Computed values

1. H2 adsorbed on Mo(321) precovered with 3.0 (CH3)3CN per nm², 1.67 nm² cell: rev-vdW-DF2 (remark: this method missed its lab check on clean surfaces; the layer rearranges into a higher form than its reference, and a lower one may exist; an adsorbed state may be short-lived; it may split as it lands; the layer has a lower arrangement that the search missed; the search may have missed a lower arrangement of the layer; the clean surface's cell may differ in width) change in adsorption energy from the clean surface (positive if weaker) 0.25 eV
2. monoclinic β-Ga₂O₃ (C2/m) with 1.67% of the Ga atoms replaced by V (6.3×10²⁰ cm⁻³), periodic array of neutral dopants, site beside 6 O, at the undoped r2SCAN lattice, no spin-orbit coupling: r2SCAN (remark: not checked against measurements) mean energy of the lowest majority-spin V d level in the conduction band (above the valence band edge) 3.44 eV, bottom of the lowest majority-spin V d level in the conduction band (above the valence band edge) 3.42 eV, top of the lowest majority-spin V d level in the conduction band (above the valence band edge) 3.48 eV, filling of the lowest majority-spin V d level in the conduction band 0.0 %, share on V of the lowest majority-spin V d level in the conduction band 81 %
3. monoclinic ZrO₂, vanadium dopant on a Zr site, charge -2, spin 3/2, about C1 symmetry, nucleus: O with 3 Zr at 2.11 to 2.21 Å and 1 V at 2.21 Å, 2.21 Å from the atom with the most spin: HSE06 principal ¹⁷O hyperfine value (smallest in size) 1.18 MHz, principal ¹⁷O hyperfine value (middle in size) 1.54 MHz, principal ¹⁷O hyperfine value (largest in size) 2.24 MHz, core-polarization part of the isotropic ¹⁷O hyperfine coupling 0.14 MHz
4. the reaction SiH4* → SiH3* + H* on Co/Si-terminated CoSi(100) precovered with 3.2 Me-amd per nm², 1.56 nm² cell, Me-amd: N,N'-dimethylacetamidinate: harmonic transition-state theory on rev-vdW-DF2 (remark: this method missed its lab check on clean surfaces' barriers; the layer has a lower arrangement that the search missed) log10 of the reaction probability per collision from the gas (300 °C, if the layer doesn't block it) 0.0
5. amorphous ternary oxide containing indium and zinc in a mole ratio of 5 to 1, In atom (bonded to 6 O; 2.83 Å from the defect) at interstitial H (charge -1; as a hydroxyl; nearest metals In at 2.6 Å, In at 2.8 Å, In at 2.8 Å, In at 2.8 Å and In at 2.8 Å): HSE06 on r2SCAN geometries (remark: such values missed their lab check, which had only other elements; a learned potential made the glass; it may ionize in a larger cell; metals trap two of the electrons, and in HSE06 such forms are almost never as stable as charge +1; includes a lasting rearrangement of the glass) quadrupole coupling C_Q of ¹¹⁵In -89 MHz
6. Nb (Im3̄m, #229), V_Nb at a screw dislocation with Burgers vector 1/2⟨111⟩, Burgers vector 1/2⟨111⟩, line along ⟨111⟩, one defect per 8.5 Å of line: PBEsol (remark: the same calculation in r2SCAN missed its lab check in other metals) binding energy to the dislocation (positive if they attract) 0.56 eV
7. (101)-oriented alpha-cristobalite SiO₂ with a silanol number of 4.9 OH/nm2 (all single silanols), reaction O-SiH(NMe2)(OH)* + H2O → O-SiH(OH)2* + HNMe2 (co-reactant's ligand exchange; following O-H* + SiH(NMe2)3 → O-SiH(NMe2)2* + HNMe2 and then O-SiH(NMe2)2* + H2O → O-SiH(NMe2)(OH)* + HNMe2; the grafted Si is bonded to one O of the surface), 1.63 nm² cell: rev-vdW-DF2//r2SCAN+rVV10 (remark: not checked against measurements) adsorption energy before reaction (negative if bound) -0.83 eV, reaction energy (from the separated reactants to the separated products) 0.09 eV, reaction energy (from the separated reactants to the separated products, at the best site found) -0.41 eV
8. rutile GeO₂ (P42/mnm) with H/(H+O) = 3.12% (2.2×10²¹ cm⁻³), periodic array of neutral dopants, at the undoped r2SCAN lattice, no spin-orbit coupling: r2SCAN (remark: the same calculation in HSE06 missed its lab check; its carriers are neither clearly free nor bound) theoretical change in the band gap on doping (between the host-like band edges) 0.445 eV
9. TiN(001)/a-HfO₂/TiN(001) stack, N atom (bonded to 4 Ti at 1.98 to 2.09 Å; 2.2 Å from the defect's centre; in the electrode's outer plane) at a Ti vacancy (in the electrode's outer plane) in a stack: PBEsol ΔSCF on r2SCAN geometries (remark: atoms' shifts narrowly missed their lab check; one small model of the interface; the stack has a lower, rebuilt form) core-level N 1s binding energy (from the Fermi level, calibrated to one measured line) 396.22 eV, core-level N 1s binding-energy shift (relative to the mean line inside the electrode without the defect) -1.14 eV, initial-state part of the N 1s shift (relative to the mean line inside the electrode without the defect) -1.03 eV, final-state (screening) part of the N 1s shift (relative to the mean line inside the electrode without the defect) -0.11 eV
10. ZrSSe-on-ZrSe₂ bilayer with the ZrSSe layer ordered S-Zr-Se upward, in the intermediate stacking midway between AbC AbC and AbC BcA, sites lettered from the bottom, anions in capitals, strained to a common lattice: rev-vdW-DF2 (remark: not checked against measurements; sensitive to the choice of valence shells) energy relative to AbC AbC stacking 30.18 meV per unit cell, interlayer spacing between the facing atomic planes 3.110 Å
11. GaN, pair made of a Li dopant on a Ga site and an interstitial Li atom, charge -1, atom: Li with 5 N at 1.90 to 2.38 Å, 1 Li at 1.92 Å and 4 Ga at 2.32 to 2.54 Å, part of the defect: HSE06 ΔSCF on r2SCAN geometries (remark: such values missed their lab check, which had only other elements) core-level Li 1s binding-energy shift (relative to Li on Ga's site at charge -2) 2.68 eV
12. H₃PO₄-aided attack of water that breaks the Ge–Ge bond of the Ge cluster model Ge(OH)₃-GeH₃ in the aqueous phase, 3 further explicit waters, etchant at 1 mol/L, associative path: PBE0-D3(BJ)/SMD//B3LYP-D4 (remark: this method missed its lab check) Gibbs energy of the reactant complex relative to the separated reactants (25 °C) 15.2 kJ/mol, Gibbs energy of the first intermediate relative to the separated reactants (adduct, 25 °C) 48.0 kJ/mol, Gibbs energy of the second transition state relative to the separated reactants (Ge-O forms and H transfer, 25 °C) 102.5 kJ/mol, Gibbs energy of the second intermediate relative to the separated reactants (adduct, 25 °C) 99.9 kJ/mol, Gibbs energy of the third transition state relative to the separated reactants (Ge-O breaks, 25 °C) 123.3 kJ/mol, Gibbs energy of the third intermediate relative to the separated reactants (adduct, 25 °C) 54.9 kJ/mol
13. CdTe, pair made of an As dopant on a Te site and a P dopant on a Te site, charge +1, Cs symmetry: RPBE at r2SCAN's lattice bond length P-As (at the defect, 64-site cell, one k-point) 2.326 Å
14. bare Ir(111) surface, ordered monolayer of the amine C18H39N (R-NH2 → RNH2*, R = octadecyl): BEEF-vdW on rev-vdW-DF2 geometries (remark: not checked against measurements; a thicker slab probably binds a little more strongly; a small difference, which magnifies errors) reaction energy per added molecule (on going from 3.93 to 4.49 per nm², negative if favourable) -1.0 eV, reaction energy per added molecule (on going from 4.49 to 5.24 per nm², negative if favourable) -2.4 eV
15. fully strained Al₀.₂₅Ga₀.₇₅N on (0001) GaN, Al atom (bonded to 3 N at 1.81 to 1.82 Å; 2.4 Å from the defect's centre; 0.8 Å into the Al0.25Ga0.75N from the interface at the N face (000-1) of GaN) at an N vacancy (charge +3; 1.6 Å into the Al0.25Ga0.75N from the interface at the N face (000-1) of GaN) in a stack: r2SCAN ΔSCF on HSE06 geometries (remark: atoms' shifts narrowly missed their lab check; one small model of the interface; the alloy is an ordered stand-in; the frozen core made Al's shifts 12% off in test molecules) core-level Al 2p binding-energy shift (relative to the mean line inside the Al0.25Ga0.75N without the defect) 1.64 eV
16. 4H-SiC, Ag dopant on a Si site, 4H polytype, hexagonal (h) Si site, charge -1, 2 unpaired electrons, no free-carrier scattering, 1e20 defects/cm³: HSE06 (partly with r2SCAN force constants) + T-matrix and Boltzmann transport (remark: the same calculation in r2SCAN missed its lab check on dopants that give free carriers; the defect's scattering is probably a little low; leaves out scattering by the defect's spin or reorientation; rough, as its electronic state depends on the k-points; the force constants are rough) mean phonon-defect scattering rate (2 THz) 3.6 ns⁻¹, mean phonon-defect scattering rate (3 THz) 220 ns⁻¹, mean phonon-defect scattering rate (4 THz) 390 ns⁻¹, mean phonon-defect scattering rate (6 THz) 230 ns⁻¹, mean phonon-defect scattering rate (8 THz) 180 ns⁻¹, mean phonon-defect scattering rate (12 THz) 160 ns⁻¹